DFT results

[rVV10] C₁₁H₁₅CuCl₂N₂O₂ (space group P1), P = 2 GPa (remark: doubtful: the cell isn't fully relaxed; without LO-TO splitting): maximum zone-center phonon frequency (no LO-TO splitting) = 3351 cm^-1
[HSE06 hybrid DFT] BaCoC₂O₆ (space group R-3m), ferromagnetic configuration: maximum local spin moment = 2.731 μB
[MACE-MPA-0 (machine-learned potential)] ordered In₀.₈Ga₀.₂P (space group R-3m): heat of formation = 0.00 eV atom⁻¹
[rigid-ion Morse (force field)] zircon-type ZrSiO₄, (110) in-plane biaxial strain of -1%: strain-induced change in total energy = 2.482 meV/atom, average in-plane stress (tensile positive) = -3.688 GPa